Calculated properties

Formula & Case & Method & Remark & Result \\
\hline
unsupported 12-cation-layer (101) slab cleaved from ferroelectric o-Hf0.5Zr0.5O2 (Pca21) & spontaneous polarization along c, Hf/Zr/Hf/Zr plane sequence, 3 H2O/37 Å² adsorbed on each face, 1 H⁺/37 Å² shifted from the + face to the − face & r2SCAN+rVV10 & not checked against measurements & γ_surf (mean of both faces, relative to the crystal and free H2O at 0 K) -0.09 J/m^2; relative energy ΔE taking the bulk m-phase (P21/c) and isolated H2O at 0 K as zero 22.2 meV per cation; ΔE_bulk of the parent phase relative to the m-phase (P21/c) 38.7 meV per cation; energy change per cell on H2O uptake, relative to the bare film (negative if favourable) -11.084 eV \\
unsupported 6-cation-layer (010) slab cleaved from ferroelectric o-HfO2 (Pca21) & polar c direction, relaxed lateral lattice parameters, as-cut area basis, both faces bare & PBEsol on r2SCAN+rVV10 geometries & not checked against measurements & γ_surf (mean of both faces) 1.90 J/m^2; E − E(bulk monoclinic P21/c) 580.2 meV per cation; ΔE_bulk of the parent phase relative to the m-phase (P21/c) 60.0 meV per cation; size of the vacuum-level shift from one face to the other 0.00 eV \\
vacuum-separated ZrO2 (110) slab containing 8 cation layers and constructed from the monoclinic structure (space group P21/c) & 2 O replaced by 2 F apiece on each surface per 39 Å² cell & r2SCAN on r2SCAN+rVV10 geometries & not checked against measurements & γ_surf (mean of both faces, relative to the crystal and free HF and H2O at 0 K) -0.43 J/m^2; relative energy (references: monoclinic P21/c bulk, free HF and free H2O, 0 K) -129.1 meV per cation; reaction energy relative to the bare film per O replaced by 2 F, consuming HF and releasing H2O (negative if favorable) -2.311 eV; size of the vacuum-level shift from one face to the other 0.00 eV \\